Calculations on cubic RbPbF3 with DFT (r2SCAN) yield a shear modulus G of 15.9 GPa, a Young's modulus E of 42.7 GPa, a Poisson ratio of 0.34, a volumetric mass density of 5.26 g cm⁻³, a bulk modulus of 45.3 GPa and an A^U of 4.3. Calculations on Ca3Ga3Si2 (Cmcm) with DFT (r2SCAN) yield a shear modulus G of 38.3 GPa, a Young's modulus E of 92.9 GPa, a Poisson ratio of 0.21, a volumetric mass density of 3.53 g cm⁻³, a bulk modulus of 53.0 GPa and an A^U of 0.20. With DFT (r2SCAN), we obtain for LaPt3As (P4/nmm, #129) a shear modulus G of 60.7 GPa, a Young's modulus E of 161 GPa, a Poisson ratio of 0.32, a volumetric mass density of 13.7 g cm⁻³, a bulk modulus of 151 GPa and an A^U of 0.04. Calculations on tetragonal spinel Cu2GeO4 with DFT (r2SCAN) yield a shear modulus G of 55.2 GPa, a Young's modulus E of 142 GPa, a Poisson ratio of 0.28, a volumetric mass density of 5.79 g cm⁻³, a bulk modulus of 69.4 GPa and an A^U of 3.1. Calculations on Y6Ag5In (Cmmm, #65) with DFT (r2SCAN) yield a shear modulus G of 29.6 GPa, a Young's modulus E of 77.8 GPa, a Poisson ratio of 0.32, a volumetric mass density of 6.75 g cm⁻³, a bulk modulus of 70.2 GPa and an A^U of 0.35. Calculations on Fe(NH3)2C2O4 (C2/c, #15) with r²SCAN+U+rVV10 yield a shear modulus G of 5.7 GPa, a Young's modulus E of 16.0 GPa, a Poisson ratio of 0.39, a volumetric mass density of 1.93 g cm⁻³, a bulk modulus of 22.4 GPa and an A^U of 3.9. Calculations on CaLaCrVO6 (Pc, #7) with r²SCAN+U yield a shear modulus G of 97.0 GPa, a Young's modulus E of 249 GPa, a Poisson ratio of 0.28, a volumetric mass density of 5.55 g cm⁻³, a bulk modulus of 190 GPa and an A^U of 0.06. With DFT (r2SCAN), we obtain for hexagonal Dy(OH)3 a shear modulus G of 36.3 GPa, a Young's modulus E of 95.5 GPa, a Poisson ratio of 0.32, a volumetric mass density of 5.94 g cm⁻³, a bulk modulus of 83.7 GPa and an A^U of 0.23. As measured, it has a density of 5780 kg/m³ (hexagonal). Calculations on Fe3C-type Pt3Si with DFT (r2SCAN) yield a shear modulus G of 48.6 GPa, a Young's modulus E of 136 GPa, a Poisson ratio of 0.40, a volumetric mass density of 17.2 g cm⁻³, a bulk modulus of 218 GPa and an A^U of 0.22. Measurements on Pt3Si (Pnma) find a density of 17.19 g/cm³ (β, CFe3 type). Calculations on AuCu3-type UTl3 with DFT (r2SCAN) yield a shear modulus G of 27.5 GPa, a Young's modulus E of 71.2 GPa, a Poisson ratio of 0.29, a volumetric mass density of 13.1 g cm⁻³, a bulk modulus of 57.4 GPa and an A^U of 0.19. With DFT (r2SCAN), we obtain for Ca2ScTaO6 (P2_1/m, #11) a shear modulus G of 96.7 GPa, a Young's modulus E of 243 GPa, a Poisson ratio of 0.26, a volumetric mass density of 5.46 g cm⁻³, a bulk modulus of 166 GPa and an A^U of 0.07. With DFT (r2SCAN), we obtain for CaPdF4 (I4/mcm) a shear modulus G of 34.9 GPa, a Young's modulus E of 92.3 GPa, a Poisson ratio of 0.32, a volumetric mass density of 4.59 g cm⁻³, a bulk modulus of 84.9 GPa and an A^U of 0.38. Experiment gives it a density of 4.58 g/cm³ (KBrF4 type, X-ray).